crystal	symmetry	case	theory	remark	result
massicot (PbO)	-	lead self-interstitial	DFT-HSE06	further charges may be stable	transition level above valence band (+1/0) 2.19 eV; transition level below conduction band (+1/0) 0.77 eV
Bi<sub>2</sub>S<sub>6</sub>O<sub>21</sub>	P-1	substitutional magnesium impurity at the bismuth site, site 2i at 0.34 0.41 0.72	DFT-HSE06	further charges may be stable	transition level above valence band (0/-1) 0.87 eV; transition level below conduction band (0/-1) 5.15 eV
LiAuF<sub>4</sub>	C2/c	lithium vacancy	DFT-HSE06	further charges may be stable	transition level above valence band (0/-1) 0.62 eV; transition level below conduction band (0/-1) 3.72 eV
Pb(OH)Cl	C2/m	chlorine vacancy	r2SCAN+rVV10 with HSE06 band edges	-	transition level above valence band (+1/0) 2.86 eV; transition level below conduction band (+1/0) 0.92 eV
chalcopyrite AgGaS2	I-42d	interstitial S	r2SCAN with HSE06 band edges	-	transition level above valence band (+1/0) 0.59 eV; transition level below conduction band (+1/0) 1.66 eV
Ca<sub>11</sub>Al<sub>14</sub>O<sub>32</sub>	C2	aluminum vacancy, site 2a at 0 0.74 0	r2SCAN with HSE06 band edges	further charges may be stable	transition level above valence band (+1/0) 1.07 eV; transition level below conduction band (+1/0) 3.82 eV; transition level above valence band (0/-1) 1.80 eV; transition level below conduction band (0/-1) 3.09 eV; transition level above valence band (-2/-3) 3.84 eV; transition level below conduction band (-2/-3) 1.06 eV
valentinite (Sb<sub>2</sub>O<sub>3</sub>)	-	oxygen self-interstitial	DD-RSH-CAM	further charges may be stable	transition level above valence band (0/-2) 2.16 eV; transition level below conduction band (0/-2) 1.69 eV
Tl<sub>3</sub>VSe<sub>4</sub>	I-43m	substitutional iron impurity at the vanadium site	DFT-HSE06	-	transition level above valence band (+1/0) 0.51 eV; transition level below conduction band (+1/0) 1.80 eV; transition level above valence band (0/-1) 0.70 eV; transition level below conduction band (0/-1) 1.61 eV; transition level above valence band (-1/-2) 0.84 eV; transition level below conduction band (-1/-2) 1.46 eV
ordered Hf<sub>0.5</sub>Zr<sub>0.5</sub>O<sub>2</sub>	Pc	oxygen vacancy neighboring a substitutional strontium impurity at the hafnium site, an ordered alloy	DFT-HSE06	the host may rearrange around Sr_Hf–v_O(+2)	transition level above valence band (+2/0) 0.84 eV; transition level below conduction band (+2/0) 4.75 eV
CdCN<sub>2</sub>	R-3m	cadmium-on-nitrogen antisite defect	r2SCAN with HSE06 band edges	further charges may be stable	transition level above valence band (+3/+1) 0.87 eV; transition level below conduction band (+3/+1) 2.76 eV; transition level above valence band (+1/0) 2.00 eV; transition level below conduction band (+1/0) 1.63 eV; transition level above valence band (0/-1) 2.15 eV; transition level below conduction band (0/-1) 1.48 eV
Ag<sub>3</sub>NbSe<sub>2</sub>S<sub>2</sub>	Cmm2	niobium-on-silver antisite defect, site 2a at 0 0 0	r2SCAN+rVV10 with HSE06 band edges	-	transition level above valence band (+1/0) 0.78 eV; transition level below conduction band (+1/0) 1.50 eV; transition level above valence band (0/-1) 1.95 eV; transition level below conduction band (0/-1) 0.33 eV
BiBO<sub>3</sub>	P2<sub>1</sub>/c	substitutional europium impurity at the bismuth site	r2SCAN with HSE06 band edges	-	transition level above valence band (0/-1) 2.46 eV; transition level below conduction band (0/-1) 1.97 eV; transition level above valence band (-1/-2) 3.94 eV; transition level below conduction band (-1/-2) 0.49 eV